First-principles data

## tin disulfide (SnS2), sheet, both in-plane lattice constants changed by +1%
SCAN results
electron affinity: 5.24 eV

## tetragonal Zr4GaSi in I422, pressurized to 1.5 GPa
r2SCAN+SOC results
atomic volume: 19.6 Å³ per atom